Computed values

compound	space group	system	functional	remark	result
ZnCsAs	P6̄m2, no. 187	-	MACE-MPA-0 (machine-learned potential)	without LO-TO splitting	top zone-centre optical mode 194 cm^-1
In₄BP₅	R3m, no. 160	-	PET-OMAD-S (machine-learned potential)	-	bulk modulus B 71 GPa
ScMo5	C2/m	+1.5% biaxial strain in the (001) plane	DFT-r2SCAN	without LO-TO splitting	top zone-centre optical mode 287 cm^-1
indium orthoarsenate	Cmmm, no. 65	-	DFT-PBEsol	without LO-TO splitting	top zone-centre optical mode 770 cm^-1
vanadium(IV) sulfide	P6₃/mmc, no. 194	-	LDA (VWN)	-	net magnetization 0.00 μB per atom
LiCa₂SrN	P4/mmm, no. 123	-	DFT-PBEsol	-	bulk resistivity at room temperature 24.4 μΩ cm
TiAg₂Na₂S₄	C222, no. 21	-	DFT-HSE06	-	theoretical energy gap 2.19 eV
Zn₂Cd₃Te₅	R3m, no. 160	+1.5% uniaxial strain along [11-20]	HSEsol	-	average volume per atom 31.7 Å3/atom
MgAgPdZn	F-43m	-	WC	-	formation energy per atom -0.41 eV/atom
In₂GeS	I4̄2d, no. 122	-	DFT-HSE06	-	average volume per atom 27.9 Å3/atom
Y2Co4AlGa3	Amm2	on the lattice of Y2Rh4AlGa3	MACE-MPA-0 (machine-learned potential)	-	lowest Γ-point phonon frequency excluding acoustic modes (imaginary reported as negative) 66.35 cm^-1
GaHgSe₂	R3̄m, no. 166	-	vdW-DF-C09	-	lowest Γ-point phonon frequency excluding acoustic modes (imaginary reported as negative) 89.23 cm^-1